Computed values

| formula | symmetry | method | peak isothermal entropy change per unit volume in a 5 T field [mJ/(cm³ K)] | peak magnitude of ΔSM for μ₀ΔH = 5 T [J/(kg K)] |
|---|---|---|---|---|
| pyrochlore Lu₂V₂O₇ | Fd3̄m | classical Monte Carlo in a field (on HSE06's couplings and r2SCAN+U's moments) | 35.7 | 4.6 |